First-principles data

At the DFT (PBEsol) level, PdNiGeSi (#25) shows an electronic density of states near the Fermi level (within about 0.4 eV) of 0.294 states/eV per atom.
At the DFT (PBE) level, a substitutional O impurity at the C site (O_C) (next to 2 Hf and 4 Zr) in ordered Hf₀.₅Zr₀.₅C (#123) (6.25% O-doped) shows an electronic density of states near the Fermi level (within about 0.4 eV) of 0.176 states/eV per atom.
At the WC level, a substitutional P impurity at the C site (P_C) in TiMo₃C₂N₂ (#164) (25% P-doped) shows an electronic density of states near the Fermi level (within about 0.4 eV) of 0.372 states/eV per atom.
According to DFT (PBEsol), Hf2TiVN4 (P2/m) has an electronic density of states near the Fermi level (within about 0.4 eV) of 0.367 states/eV per atom and a largest on-site spin moment of 1.224 μB.
According to DFT (PBEsol), IrSn₂ (#225) has an electronic density of states near the Fermi level (within about 0.4 eV) of 0.443 states/eV per atom.
At the DFT (PBE) level, a substitutional Zn impurity at the Cu site (Zn_Cu) (6-fold site) in LuCu₅ (#216) (substitution level 1/20) shows an electronic density of states near the Fermi level (within about 0.4 eV) of 0.478 states/eV per atom.
According to optB88-vdW, V substituting for Zr in HfZrMo4 (F-43m) (1 in 4) has an electronic density of states near the Fermi level (within about 0.4 eV) of 0.669 states/eV per atom.
According to BLYP, Zr2SiGe (P21/m) has an electronic density of states near the Fermi level (within about 0.4 eV) of 0.337 states/eV per atom.
At the DFT-LDA level, a neutral Ti vacancy (V_Ti) (next to 4 C and 2 N) in Ti₃CN₂ (#139) (calculated in a cell of 30 atoms) shows an electronic density of states near the Fermi level (within about 0.4 eV) of 0.316 states/eV per atom.
At the WC level, AgPb₄ (#68) shows an electronic density of states near the Fermi level (within about 0.4 eV) of 0.475 states/eV per atom.
According to optB88-vdW, WSnTe₂Se₂ (#2) has an electronic density of states near the Fermi level (within about 0.4 eV) of 0.518 states/eV per atom.
According to GFN1-xTB (tight binding), a neutral monovacancy (V_Ge) (site 2 of 2) in R8 germanium (#148) (calculated in a cell of 32 atoms) has an electronic density of states near the Fermi level (within about 0.4 eV) of 0.308 states/eV per atom.